Computed values

Crystal  Symmetry  Case  Functional  Remark  Result
ZrMgN2(110) surface  I4_1/amd  film thickness 14.1 Å  mTASK  -  electron affinity 1.44 eV
InNi3  P6_3/mmc  substitutional gold impurity at the nickel site, on 1 of 18 sublattice sites  vdW-DF-C09  doubtful  spin polarisation in the vicinity of the Fermi level -9.74 %; net spin magnetic moment per cell 1.455 μ_B
hexagonal perovskite barium nickel trioxide  -  substitutional lutetium impurity at the barium site, on 1 of 6 sublattice sites  PBEsol  -  ΔE_sub -0.38 eV
SnInPd4Ca2  P-3m1  -  SevenNet-l3i5 (machine-learned potential)  -  softest optical mode frequency at q = 0 (negative if unstable) 46.44 1/cm
AlLa6Te2(10-10) surface  P-62m  film thickness 22.4 Å  PBEsol  -  surface energy σ 0.78 J m-2
silver indium diselenide (AgInSe2)  R-3m  substitutional silicon impurity at the silver site, on 1 of 7 sublattice sites  LDA  -  density of states N(E) averaged over approximately EF ± 0.4 eV 0.228 states/eV per atom
FeLi2Br4  Cmmm  substitutional copper impurity at the iron site, on 1 of 4 sublattice sites  r2SCAN  -  unit-cell parameter a 7.814 Å; b 10.72 Å; unit-cell edge length c 3.872 Å; average distance from the dopant site to its 6 nearest neighbors 2.652 Å; volume change per atom -0.379 %
Al3Au2IrHf3(10-10) surface  P-62m  film thickness 11.6 Å  HISS  doubtful: it includes the strain energy of another functional's geometry  surface energy σ 2.08 J m-2
Ta2Se  P4/nmm  substitutional germanium impurity at the tantalum site (13-fold site), 12.5% Ge-doped  rVV10  -  density of states N(E) averaged over approximately EF ± 0.4 eV 0.554 states/eV per atom
PdV5  C2/m  substitutional platinum impurity at the palladium site, on 1 of 4 sublattice sites  r2SCAN  -  density of states N(E) averaged over approximately EF ± 0.4 eV 0.963 states/eV per atom
strontium monofluorophosphate (SrPO3F)  P2_1/c  -  HSE06  -  calculated width of the largest electronic gap close to EF 7.329 eV; calculated occupied-unoccupied gap 7.329 eV
Al2Ta4CN  P-3m1  neutral interstitial nitrogen, 32-site supercell, all Δμ = 0 relative to the elemental phases  PBEsol  -  E_f -1.35 eV
PtTiTe4  P-3m1  substitutional arsenic impurity at the tellurium site (next to 3 Ti), on 1 of 16 sublattice sites  BEEF-vdW  doubtful  density of states N(E) averaged over approximately EF ± 0.4 eV 0.420 states/eV per atom
CuAg5(110) surface  P4/mmm  film thickness 4.0 Å  HISS  doubtful  density of states N(E) averaged over approximately EF ± 0.2 eV 0.263 states/eV per atom
AgAu4  I4/mmm  neutral silver antisite on the gold site (next to 4 Ag and 8 Au), 25-site supercell  r2SCAN  -  mean outward displacement of first-shell atoms from the defect site -0.003 Å; greatest distance moved by any host atom 0.013 Å
GeSi2  Pmna  (001) surface, 8.3 Å film, hydrogen-capped  PBEsol  -  electron affinity 3.70 eV